Computed values

hydroxylated monoclinic HfO2(-111), with 2.3 terminal OH and 2.3 bridging OH per nm², Hf atom (in C8H19HfO3; bonded to 3 O, and to 2 O of the surface) of the adsorbed product of the step O-Hf(OtBu)3* + H2O → O-Hf(OH)(OtBu)2* + tBuOH (earlier: Hf(OtBu)4 binds at O-H and loses OtBu as tBuOH), coverage 0.76 per nm² by HSE06 ΔSCF on r2SCAN+rVV10 geometries (remark: not checked against measurements; the product may have lower forms; less sure for a transition metal in a compound) → core-level Hf 4f7/2 binding-energy shift (relative to Hf bonded to 4 O in gaseous Hf(OtBu)4) 0.29 eV